DFT results

TPSS gives a neutral S monovacancy (VS) (site 1 of 2) in In3AlS6 (R3) (30-atom supercell, referenced to the pure elements) (remark: doubtful: it includes the strain energy of another functional's geometry) a formation energy E_f of 2.04 eV.